First-principles data

Crystal	Case	Theory	Remark	log10 of the thermal desorption rate constant k_des in s⁻¹ at 200 °C	log10 of the thermal desorption rate constant k_des in s⁻¹ at 300 °C	log10 of the thermal desorption rate constant k_des in s⁻¹ at 400 °C
Ni(Me-amd)2 adsorbed on Ni/Si-terminated NiSi(010) (axes b < a < c)	Me-amd: N,N'-dimethylacetamidinate	detailed balance with unit sticking on r2SCAN+rVV10//rev-vdW-DF2	the same calculation in rev-vdW-DF2 missed its lab check on binding energies; the surface itself rearranges; some starts fell apart, so it may be short-lived	-35.8	-25.8	-18.8
SiCl3N(CH3)2(ads) on Ti5Si3(0001) with Si/Ti termination	-	detailed balance with unit sticking on rev-vdW-DF2	this method missed its lab check on binding energies; the program warned about an electronic state; some starts fell apart, so it may be short-lived	7.7	9.6	10.9
Ti(CH3CH(CH3)O)4 adsorbed on Si-terminated C54-TiSi2(111)	-	detailed balance with unit sticking on r2SCAN+rVV10//rev-vdW-DF2	the same calculation in rev-vdW-DF2 missed its lab check on binding energies	-0.4	3.3	5.9
AlBr3* on Al-terminated D0₂₃ (tI16) ZrAl3(110)	-	detailed balance with unit sticking on r2SCAN+rVV10//rev-vdW-DF2	the same calculation in rev-vdW-DF2 missed its lab check on binding energies	-8.8	-4.4	-1.4
AlH2(N(CH3)2) on the Al-terminated NiAl(100) surface	-	detailed balance with unit sticking on rev-vdW-DF2	this method missed its lab check on binding energies	-13.2	-7.7	-3.8
HCN(ads) on Ni2Al3(10-11) with Al termination	-	detailed balance with unit sticking on RPBE//rev-vdW-DF2	the same calculation in rev-vdW-DF2 missed its lab check on binding energies	-0.8	2.4	4.5
adsorbed Ru(acac)3 on RuAl(110) (Al/Ru termination)	acac: acetylacetonate	detailed balance with unit sticking on optB88-vdW//rev-vdW-DF2	the same calculation in rev-vdW-DF2 missed its lab check on binding energies	-20.4	-12.9	-7.7
Al(N(CH3)2)2(Me-amd) adsorbed on Al/Cu-terminated θ-CuAl2(101)	Me-amd: N,N'-dimethylacetamidinate	detailed balance with unit sticking on rev-vdW-DF2	this method missed its lab check on binding energies	-0.1	3.8	6.5
CH3I adsorbed on Pt(111)	-	detailed balance with unit sticking on optB88-vdW//rev-vdW-DF2	the same calculation in rev-vdW-DF2 missed its lab check on binding energies	4.6	6.4	7.6
c-CH(SiH3)CHCHCHCH adsorbed on HfSi(210) with Si termination (cell axes b < c < a)	-	detailed balance with unit sticking on rev-vdW-DF2	this method missed its lab check on binding energies	-1.8	1.8	4.2
Al(C2H5)2Cl adsorbed on the Al/Cu-terminated (001) surface of η2-CuAl, indexed with b < c < a	-	detailed balance with unit sticking on rev-vdW-DF2	this method missed its lab check on binding energies	-0.5	2.7	4.9
IrCp(CO)2 adsorbed on Ir(100)	-	detailed balance with unit sticking on r2SCAN+rVV10//rev-vdW-DF2	the same calculation in rev-vdW-DF2 missed its lab check on binding energies; an adsorbate's ring lies on the surface, and has nearly left its metal	-37.2	-27.4	-20.5
C2H2(ads) on CoSi2(110) with Co/Si termination	-	detailed balance with unit sticking on r2SCAN+rVV10//rev-vdW-DF2	the same calculation in rev-vdW-DF2 missed its lab check on binding energies	-14.1	-8.6	-4.8
CH4 adsorbed on the ScSi (010) face terminated by scandium and silicon (c axis shortest, b axis longest)	-	detailed balance with unit sticking on optB88-vdW//rev-vdW-DF2	the same calculation in rev-vdW-DF2 missed its lab check on binding energies	10.8	11.2	11.4
Al(CH3)Cl2/Co(0001) adsorption system	-	detailed balance with unit sticking on r2SCAN+rVV10//rev-vdW-DF2	the same calculation in rev-vdW-DF2 missed its lab check on binding energies; a bond is so stretched that an adsorbate may be little more than its pieces; some starts fell apart, so it may be short-lived	-4.3	-0.7	1.8
BHCl2/Rh(100) adsorption system	-	detailed balance with unit sticking on r2SCAN+rVV10//rev-vdW-DF2	the same calculation in rev-vdW-DF2 missed its lab check on binding energies	-8.1	-3.8	-0.9